Computed values

r2SCAN run on CaCe3P4 [Cmmm] finished: average interband ε₂ between 800 and 2500 nm = 5.7
r2SCAN run on Zr3NiIr2ZnIn2 [Amm2] finished: average interband ε₂ between 800 and 2500 nm = 35